DFT results

Q: What does r²SCAN give for a tantalum-on-molybdenum substitution in V-Mo-Al compound V2MoAl (P42/mmc) (1 of 8 replaced)?
A: The average DOS within approximately ±0.4 eV of the Fermi level is 1.144 states/eV per atom.

Q: What does HSE06 give for a neutral hafnium vacancy (12-fold site) in Hf3PTe3 (P21/m) (28-atom supercell)?
A: The average DOS within approximately ±0.4 eV of the Fermi level is 0.310 states/eV per atom.

Q: What does PBEsol give for the (100) facet of Ti-Nb-Mo-Co compound TiNbMoCo (Imm2) (6.4 Å thick film)?
A: The work function Φ is 4.05 eV.

Task: estimate the MS1 result for the Ca5S4Se (110) surface (C2/m) (7.6 Å thick film).
Answer: electron affinity 2.10 eV

Q: What does TM give for the (100) surface of HfAuAg (P4/nmm) (6.9 Å film)?
A: The average DOS within approximately ±0.2 eV of the Fermi level is 0.688 states/eV per atom.

Task: estimate the HSE12s result for niobium telluride (Nb5Te) (Cmmm).
Answer: average DOS within approximately ±0.4 eV of the Fermi level 0.566 states/eV per atom

Task: estimate the PBEsol result for the (10-10) facet of zirconium chromium germanide (ZrCrGe) (P-62m) (11.7 Å thick film).
Answer: mean nearest-neighbour distance 2.574 angstrom, height difference between the highest and lowest nuclei in the film 10.26 angstrom and closest atom–atom distance 2.430 angstrom

Q: What does LDA give for chalcopyrite ZnGeSb2?
A: The Hill-averaged shear modulus GH is 30.70 GPa, the Young's modulus (Voigt–Reuss–Hill average) is 78.76 GPa, the C11 is 89.31 GPa, the C12 is 46.42 GPa, the C13 is 46.00 GPa and the C33 is 88.81 GPa.